Crystal; Symmetry; System; Theory; Remark; Result
triclinic BaAg10Zn2; P-1, triclinic; neutral interstitial hydrogen atom, 26-atom cell; rev-vdW-DF2; -; near-Fermi-level density of states (DOS, window half-width ≈ 0.4 eV) 0.308 states/eV per atom
Mn4RhCo3; I4/mmm; (100) surface, 8.1 Å film; r²SCAN; -; magnetization M 2.5 Bohr magnetons per atom
monoclinic NaYCoWO6; P21, monoclinic; neutral vacancy on the yttrium sublattice, 40-atom cell; HISS; doubtful; calculated largest gap near EF 2.395 eV
tetragonal Ti2PdIn; P4/mmm, tetragonal; -; r²SCAN; -; near-Fermi-level density of states (DOS, window half-width ≈ 0.4 eV) 1.107 states/eV per atom
rhombohedral Hf2VSe6; R-3, rhombohedral; -; r2SCAN+D3(BJ); -; E_form -1.3 eV atom⁻¹
Mg2Rh; Cmcm; neutral O interstitial, 36-atom cell, Mg-rich; r2SCAN+D3(BJ)-ATM; doubtful: it includes the strain energy of another functional's geometry; defect formation energy -3.1 eV
cubic Nb2VW(110) surface; Fm-3m, cubic; 6.7 Å film; HSE12s+SOC; -; vacuum work function 4.8 eV
Rb2SrSnTe4; I-42m; -; r²SCAN; -; hole effective mass (harmonic mean over directions) 1.272 m_e